First-principles data

Calculations on P on Ga's site in zinc-blende GaAs [F-43m] (charge +1, spin 1/2, about C3v symmetry, nucleus: As with 4 Ga at 2.45 to 2.46 Å, 3.99 Å from the atom with the most spin, mean of 6 alike) with DD-PBE0 on HSE06 geometries (remark: the isotropic part lacks core polarization) yield a Fermi contact hyperfine constant of ⁷⁵As of 45.7 MHz and a ⁷⁵As anisotropic hyperfine constant b (A∥ = a + 2b) of 3.23 MHz.